Task: estimate the optB88-vdW result for Ti2NbMoS8 (space group Pmm2) (under uniaxial strain of +2% in the [100] direction, other dimensions fixed).
Answer: density of states within about 0.4 eV of the Fermi level 0.518 states/eV per atom

Task: estimate the r²SCAN result for PbCuAsS4 (space group I-4) (I-4 configuration, 33% heteroatomic pairs).
Answer: density of states within about 0.4 eV of the Fermi level 0.465 states/eV per atom and energy relative to the I-4 order with 100% unlike pairs 101.0 meV/atom

Q: What does r²SCAN give for La2Y4Au4ZnAgIn6 (space group Imm2)?
A: The density of states within about 0.4 eV of the Fermi level is 0.442 states/eV per atom.

Task: estimate the vdW-DF2 result for Ga3Al5N7As (space group P3m1).
Answer: density of states within about 0.4 eV of the Fermi level 0.077 states/eV per atom